At the r²SCAN+rVV10 level, polar orthorhombic (Pca21) Hf0.5Zr0.5O2 with Al on 3.12% of the cation sites, Gd on 3.12% of the cation sites and compensating vacancies on 1.56% of the O sites (stress-free, one quasi-random Hf15Zr15AlGdO63 cell) shows an effective coordination number of Gd of 6.8, a mean bond length of Gd of 2.290 Å, an effective coordination number of O of 3.3 and a mean bond length of O of 2.125 Å.